Calculated properties

Calculations on CSiO4 (space group Fmmm) (at 6 GPa) with SevenNet-l3i5+D3(BJ) (machine-learned potential) yield a mean atomic volume of 13.4 Å^3/atom. Calculations on MoSSe (space group P63mc, No. 186) with PBE+D3(BJ) yield a mean atomic volume of 18.4 Å^3/atom.